DFT results

crystal	space group	system	experiment	theory	result
ScAsS	Cmcm	-	-	DFT-r2SCAN	density 4.16 g/cm3; formation energy with respect to competing phases 140 meV per atom; cohesive energy 4.71 eV/atom; total density of states (TDOS) at E$_{F}$ 0.23 per eV per atom
OsMnZr	Imma	-	-	DFT-r2SCAN	density 11.40 g/cm3; formation energy with respect to competing phases 3 meV per atom; cohesive energy 6.09 eV/atom; total density of states (TDOS) at E$_{F}$ 0.76 per eV per atom
MgCdSi	P63mc	-	-	DFT-r2SCAN	density 4.42 g/cm3; formation energy with respect to competing phases 170 meV per atom; cohesive energy 2.42 eV/atom; total density of states (TDOS) at E$_{F}$ 0.13 per eV per atom
YInW2N6	P21/c	-	-	DFT-r2SCAN	density 7.55 g/cm3; formation energy with respect to competing phases 46 meV per atom; cohesive energy 5.85 eV/atom
Nb$_{4}$Si	R32	spin polarisation off	Nb4Si (phase not stated): density = 8.01 g/cm³ (pycnometric)	DFT-r2SCAN	density 7.85 g/cm3; cohesive energy 6.43 eV/atom; total density of states (TDOS) at E$_{F}$ 0.882 per eV per atom
MnCo2CuInSi	Cm	-	-	DFT-r2SCAN	density 7.89 g/cm3; formation energy with respect to competing phases 204 meV per atom; cohesive energy 4.08 eV/atom; total density of states (TDOS) at E$_{F}$ 0.47 per eV per atom
Fe$_{11}$O$_{16}$	P6$_{3}$mc	-	-	r²SCAN+U	density 4.97 g/cm3; formation energy with respect to competing phases 34 meV per atom
Al$_{4}$Pd$_{3}$Fe	R3	-	-	DFT-r2SCAN	density 7.10 g/cm3; cohesive energy 4.59 eV/atom; total density of states (TDOS) at E$_{F}$ 0.412 per eV per atom
dilithium cuprate	Immm	-	density = 3.68 g/cm³ (single crystal, X-ray diffraction)	r²SCAN+U	density 3.75 g/cm3
TiRhS$_{3}$	P1	-	-	r²SCAN+rVV10	density 4.89 g/cm3; formation energy with respect to competing phases 42 meV per atom; cohesive energy 5.12 eV/atom; total density of states (TDOS) at E$_{F}$ 0.41 per eV per atom
ReGaI$_{6}$	P$\bar{1}$	-	-	r²SCAN+rVV10	density 5.01 g/cm3; formation energy with respect to competing phases 33 meV per atom; cohesive energy 2.74 eV/atom
Sr4Nb3O10	I4/mmm	-	-	DFT-r2SCAN	density 5.61 g/cm3; cohesive energy 6.30 eV/atom; total density of states (TDOS) at E$_{F}$ 0.244 per eV per atom
Al$_{2}$ZnSiN$_{4}$	P2$_{1}$	spin polarisation off	-	DFT-r2SCAN	density 4.08 g/cm3; cohesive energy 5.35 eV/atom
AlScCu$_{2}$O$_{4}$	C2/c	-	-	DFT-r2SCAN	density 4.86 g/cm3; formation energy with respect to competing phases 46 meV per atom; cohesive energy 5.75 eV/atom
Zr$_{3}$O$_{2}$	P6/mmm	spin polarisation off	-	DFT-r2SCAN	density 6.86 g/cm3; cohesive energy 6.83 eV/atom; total density of states (TDOS) at E$_{F}$ 0.287 per eV per atom
Cs2KCr3H12	Pmna	-	-	DFT-r2SCAN	density 3.16 g/cm3; formation energy with respect to competing phases 32 meV per atom; cohesive energy 2.41 eV/atom
HfInAuF$_{6}$	Cmme	-	-	DFT-r2SCAN	density 6.69 g/cm3; formation energy with respect to competing phases 148 meV per atom; cohesive energy 4.91 eV/atom
ZrLuO$_{3}$F	P2$_{1}$	-	-	DFT-r2SCAN	density 7.46 g/cm3; formation energy with respect to competing phases 35 meV per atom; cohesive energy 7.15 eV/atom
MnHg$_{2}$F$_{6}$	P$\bar{1}$	-	-	r²SCAN+U+rVV10	density 7.08 g/cm3; formation energy with respect to competing phases 49 meV per atom
SbAs	C2/m	-	SbAs (allemontite, R-3m): density = 6 g/cm³	r²SCAN+rVV10	density 5.97 g/cm3; formation energy with respect to competing phases 27 meV per atom; cohesive energy 2.90 eV/atom; total density of states (TDOS) at E$_{F}$ 0.05 per eV per atom
Pt$_{4}$Ge	I4$_{1}$/amd	-	-	DFT-r2SCAN	density 17.60 g/cm3; formation energy with respect to competing phases 15 meV per atom; cohesive energy 5.56 eV/atom; total density of states (TDOS) at E$_{F}$ 0.41 per eV per atom
IrScBiO$_{6}$	Pnc2	-	-	r²SCAN+rVV10	density 8.13 g/cm3; formation energy with respect to competing phases 66 meV per atom; cohesive energy 5.25 eV/atom; total density of states (TDOS) at E$_{F}$ 0.24 per eV per atom
WTiZrS$_{7}$	P1	-	-	r²SCAN+rVV10	density 4.56 g/cm3; formation energy with respect to competing phases 40 meV per atom; cohesive energy 5.35 eV/atom; total density of states (TDOS) at E$_{F}$ 0.06 per eV per atom
Ru$_{2}$NbTa	I4/mmm	-	-	DFT-r2SCAN	density 12.55 g/cm3; cohesive energy 7.04 eV/atom; total density of states (TDOS) at E$_{F}$ 1.006 per eV per atom